DFT results

SevenNet-0 (machine-learned potential) predicts that ZrGe$_2$SiO$_8$ (space group P1) has a formation energy from the elements of -2.30 eV/atom. r2SCAN gives LaHg2 (space group P6/mmm) (-1% biaxial strain in the (0001) plane) a relative change in the (0001) interplanar spacing of 1.413 %. PBEsol predicts that SnPdZr (space group F$\bar{4}$3m) (remark: without LO-TO splitting) has a highest Γ-point phonon frequency of 199 cm^-1. PBE gives CaPbS2 (space group R-3m) a conduction-band effective mass of 0.27 m_e.